Calculated properties

- Li2TaNbO6 (Amm2), +1% biaxial strain in the (001) plane: revTPSS E_strained − E_unstrained 1.093 meV/atom, average of the two in-plane principal stresses (tension taken as positive) 1.352 GPa
- γ-CsPbI3 (Pnma), +0.5% biaxial strain in the (001) plane: r²SCAN E_strained − E_unstrained 0.161 meV/atom, average of the two in-plane principal stresses (tension taken as positive) 0.108 GPa
- Ga2AlPAs2 (I-4m2, no. 119), uniaxial [100] strain of +3%, laterally clamped: r²SCAN E_strained − E_unstrained 9.129 meV/atom, σ_uniaxial (tensile > 0) 4.273 GPa
- MgCa2PAs (Cmc2_1, no. 36), (010) plane strained biaxially by +0.8%: PBEsol E_strained − E_unstrained 0.933 meV/atom, average of the two in-plane principal stresses (tension taken as positive) 0.775 GPa
- Al3InSc2N6 (P-3m1, no. 164), (0001) plane strained biaxially by -0.8%: r²SCAN E_strained − E_unstrained 2.494 meV/atom, average of the two in-plane principal stresses (tension taken as positive) -4.719 GPa
- Cd2MgHg2ZnS6 (Cm), -3% biaxial strain in the (001) plane, other dimensions held: PBEsol E_strained − E_unstrained 19.22 meV/atom, average of the two in-plane principal stresses (tension taken as positive) -4.639 GPa
- ZrHgCu2Se2Te2 (Fmm2, no. 42), (100) plane strained biaxially by +2%: r²SCAN E_strained − E_unstrained 5.470 meV/atom, average of the two in-plane principal stresses (tension taken as positive) 1.605 GPa
- ZnInTlSiTe4 (I222, no. 23), uniaxial [100] strain of +1.5%, laterally clamped: r²SCAN E_strained − E_unstrained 1.337 meV/atom, σ_uniaxial (tensile > 0) 0.915 GPa
- Al3InPAs3 (Pmm2, no. 25), uniaxial [010] strain of -3%, laterally clamped: optB88-vdW E_strained − E_unstrained 8.862 meV/atom, σ_uniaxial (tensile > 0) -4.023 GPa
- Pt2Rb3KH4 (P-4m2, no. 115), [100] axis strained uniaxially by -2.4%: WC E_strained − E_unstrained 1.423 meV/atom, σ_uniaxial (tensile > 0) -0.753 GPa
- Al3GaBAs5 (R3m, no. 160), (0001) plane strained biaxially by -1.5%: r²SCAN E_strained − E_unstrained 5.369 meV/atom, average of the two in-plane principal stresses (tension taken as positive) -2.783 GPa
- GaIn3SbAs3 (Amm2, no. 38), (100) plane strained biaxially by +1.2%: r²SCAN E_strained − E_unstrained 2.680 meV/atom, average of the two in-plane principal stresses (tension taken as positive) 1.248 GPa